Calculated properties

reactant complex of the gas-phase protolysis NbH3Cp2 + HCOOH → NbH3(HCOO)Cp + CpH, singlet spin state by PW6B95-D3(BJ)//ωB97X-D3(BJ) (remark: not checked against measurements) → enthalpy at 298 K relative to the separated reactants -36.7 kJ/mol
a-InZnO (In:Zn = 1:2), O atom (neighbours Zn at 1.89 Å (which has 3 O), Zn at 1.96 Å (4 O), Zn at 2.00 Å (4 O), Zn at 2.05 Å (4 O); 3.11 Å from the defect) at an O vacancy (charge 0; the missing O was bonded to 2 In and 2 Zn; nearest metals In at 1.5 Å, Zn at 1.9 Å, Zn at 2.4 Å, In at 2.5 Å and Zn at 2.9 Å) by r2SCAN ΔSCF (remark: not checked against measurements; a learned potential made the glass; includes a lasting rearrangement of the glass) → core-level O 1s binding-energy shift (relative to its element's mean in the defect-free film) 0.13 eV
CeO2 (Fm-3m), fluorite-type structure, in shear on (001) along [100], other stresses relaxed by r²SCAN (remark: past the first instability in r2SCAN) → distance between the Ce-O neighbours that the load stretches most (at 28% shear strain) 2.629 Å, distance between the Ce-O neighbours that the load stretches most (at 31.5% shear strain) 2.674 Å, distance between the Ce-O neighbours that the load stretches most (at 35% shear strain) 2.721 Å, distance between the Ce-O neighbours that the load stretches most (at 38.5% shear strain) 2.769 Å, distance between the Ce-O neighbours that the load stretches most (at 42% shear strain) 2.819 Å, distance between the Ce-O neighbours that the load stretches most (at 45.5% shear strain) 2.870 Å
vitreous SnO2, one He atom by rev-vdW-DF2 on r2SCAN+rVV10 geometries (remark: not checked against measurements; a learned potential made the glass) → barrier to permeation (highest point of the easiest path through the glass, relative to the free gas, median over 5 cells) 1.66 eV, barrier to diffusion (highest point of the easiest path through the glass, relative to the lowest site, median over 5 cells) 1.43 eV
Mo (No. 229), W_Mo–F_Mo pair (with F off-center), 108-site supercell, pair separation 3.80 Å, lattice-site separation 4.46 Å, 2 common host neighbors, F coordinated by 5 Mo by PBEsol on rescaled r2SCAN geometries (remark: the same calculation in r2SCAN missed its lab check on indium's pairs in Cu and Ag; may include binding to the vacancy beside F) → binding energy (positive if they attract) -0.005 eV
hexagonal La2O3 (No. 164), Ge_{La} defect, spin magnetic moments of 1 and 0 μB in charge states -2 and -3, respectively by DD-r2SCAN (remark: one charge is never the lowest (negative U); it has rearranged away from the named sites; the host also self-traps holes; such values missed their lab check) → vertical emission energy if radiative (hole capture at charge -3) 3.80 eV, vertical photoionization energy (hole release from charge -2) 5.68 eV
clean monoclinic HfO2(-111) surface, surface Hf atom (bonded to 6 O and H; 0.9 Å below the adsorbate-free surface's top heavy atom; one of 2 alike) beside intact adsorbed trisilylamine, at a coverage of 0.76/nm² by HSE06 ΔSCF on r2SCAN+rVV10 geometries (remark: its lab check passed, but had no case like this; at best metastable, as a reacted form is lower; less sure for a transition metal in a compound) → core-level Hf 4f7/2 binding-energy shift (relative to the substrate's own line) 0.08 eV
GaAlAs2 (P-4m2) with Si on 3.12% of the As sites (6.8×10²⁰ cm⁻³), ordered alloy, periodic array of neutral dopants, at the undoped r2SCAN lattice, no spin-orbit coupling by LAK on r2SCAN geometries (remark: not checked against measurements) → Fermi level below the valence band edge 0.171 eV, Fermi level below the conduction band edge 1.913 eV